We ran r2SCAN on Rh2Co3 (11-20) (space group R-3m, No. 166) (10.3 Å film) and found that its avg. NN distance rNN is 2.447 angstrom, its distance between the top and bottom atomic planes of the slab is 9.126 angstrom and its minimum nearest-neighbour distance is 2.323 angstrom.

When Al8N4As3P (space group Cm) is calculated with PBEsol, the atomic volume is 15.1 A^3/atom.

We ran r2SCAN on a neutral vacant Lu site (5-fold site) in Lu4B3C4 (space group P2/m, No. 10) (44-atom cell, from the pure elements) (remark: doubtful: it includes the strain energy of another functional's geometry) and found that its formation energy is 5.64 eV.

When an Au-on-Cu substitution in Co4Cu (space group P-6m2, No. 187) (25% Au) is calculated with PBEsol, the near-Fermi-level density of states (DOS, window half-width ≈ 0.4 eV) is 0.942 states/eV per atom, the spin polarisation near the Fermi level is -52.12 %, the total spin magnetic moment of the cell is 25.31 Bohr magnetons and the largest local magnetic moment (spin contribution) is 1.675 Bohr magnetons.